DFT results

crystal & space group & theory & result \\
\hline
V2Te3Se & Pm & r2SCAN+rVV10 & nearest neighbours (V–Se) 2.46 Å; nearest neighbours (V–Te) 2.67 Å \\
Ni3CoSe8 & C2/m & r2SCAN+rVV10 & nearest neighbours (Co–Se) 2.36 Å; nearest neighbours (Ni–Se) 2.36 Å \\
Sc₈CoAl₃ & P6₃mc & DFT (r2SCAN) & nearest neighbours (Sc–Co) 2.53 Å; nearest neighbours (Sc–Al) 2.82 Å \\
ordered Na₁.₅Li₀.₅Te & P-4m2 & r2SCAN+rVV10 & nearest neighbours (Li–Te) 3.02 Å; nearest neighbours (Na–Te) 3.02 Å \\
MoMnGe & I4/mmm & DFT (r2SCAN) & nearest neighbours (Mn–Ge) 2.58 Å; nearest neighbours (Mo–Ge) 2.60 Å \\
CsGaSe₂-mC64 & C2/c & r2SCAN+rVV10 & nearest neighbours (Ga–Se) 2.39 Å; nearest neighbours (Cs–Se) 3.60 Å \\
La₂Co₃Si & R-3m & DFT (r2SCAN) & nearest neighbours (Co–Si) 2.47 Å; nearest neighbours (La–Co) 2.73 Å \\
C₁₃H₁₂MnN₈ & P-1 & r2SCAN+rVV10 & nearest neighbours (C–H) 1.08 Å; nearest neighbours (N–N) 1.16 Å; nearest neighbours (C–N) 1.29 Å; nearest neighbours (C–C) 1.39 Å; nearest neighbours (Mn–N) 2.15 Å \\
Tl₂PbRuF₈ & P2/m & DFT (r2SCAN) & nearest neighbours (Ru–F) 1.87 Å; nearest neighbours (Pb–F) 2.47 Å; nearest neighbours (Tl–F) 2.61 Å \\
MgAg₂In₂ & P-3m1 & DFT (r2SCAN) & nearest neighbours (Ag–In) 2.77 Å; nearest neighbours (Mg–Ag) 2.82 Å \\
RbGaAl2Br8 & R-3 & r2SCAN+rVV10 & nearest neighbours (Al–Br) 2.30 Å; nearest neighbours (Ga–Br) 3.12 Å; nearest neighbours (Rb–Br) 3.70 Å \\
La6CuAg5 & Cmmm & DFT (r2SCAN) & nearest neighbours (La–Cu) 3.20 Å; nearest neighbours (La–Ag) 3.23 Å \\
Mg₁₄ZnSb & P-6m2 & DFT (r2SCAN) & nearest neighbours (Mg–Zn) 3.08 Å; nearest neighbours (Mg–Mg) 3.09 Å; nearest neighbours (Mg–Sb) 3.14 Å \\
Rb₂Pt₃S₄ & Fmmm & r2SCAN+rVV10 & nearest neighbours (Pt–S) 2.35 Å; nearest neighbours (Rb–S) 3.45 Å \\
Sr2CaIn2Sb4 & C2/m & r2SCAN+rVV10 & nearest neighbours (In–Sb) 2.80 Å; nearest neighbours (Ca–Sb) 3.22 Å; nearest neighbours (Sr–Sb) 3.40 Å \\
Sc₂MgIr & P4/mmm & DFT (r2SCAN) & nearest neighbours (Sc–Ir) 2.79 Å; nearest neighbours (Sc–Mg) 3.16 Å \\
Ti₃Nb₂B₆ & Cmmm & DFT (r2SCAN) & nearest neighbours (B–B) 1.75 Å; nearest neighbours (Nb–B) 2.37 Å; nearest neighbours (Ti–B) 2.37 Å \\
CuGe₂As₃ & Cc & DFT (r2SCAN) & nearest neighbours (Cu–As) 2.34 Å; nearest neighbours (Ge–As) 2.41 Å \\
Nb₂MnB₂ & Immm & DFT (r2SCAN) & nearest neighbours (B–B) 1.83 Å; nearest neighbours (Mn–B) 2.21 Å; nearest neighbours (Nb–B) 2.42 Å \\
YRh₃Si₂ & Imma & DFT (r2SCAN) & nearest neighbours (Rh–Si) 2.40 Å; nearest neighbours (Y–Rh) 3.07 Å \\
Rb3LiMg2Cl8 & P-3m1 & r2SCAN+rVV10 & nearest neighbours (Mg–Cl) 2.28 Å; nearest neighbours (Li–Cl) 2.55 Å; nearest neighbours (Rb–Cl) 3.09 Å \\
Nb₂Co₅Ir & Amm2 & DFT (r2SCAN) & nearest neighbours (Co–Co) 2.50 Å; nearest neighbours (Co–Ir) 2.52 Å; nearest neighbours (Nb–Co) 2.56 Å \\
KCrMo₂O₈ & P-3m1 & r2SCAN+U & nearest neighbours (Mo–O) 1.72 Å; nearest neighbours (Cr–O) 1.96 Å; nearest neighbours (K–O) 2.83 Å \\
Nb₃I₇Cl & P3m1 & r2SCAN+rVV10 & nearest neighbours (Nb–Cl) 2.46 Å; nearest neighbours (Nb–I) 2.75 Å \\